First-principles data

cubic Li2InSn (Fm-3m), at 4 GPa | LDA | mean density of states in a window of roughly ±0.2 eV centred on EF: 0.260 states/eV per atom